1. HgZnSTe (R3m), at p = 2 GPa: PBE minimum optical phonon frequency ω_min at the Γ point (imaginary modes negative) 30.08 cm-1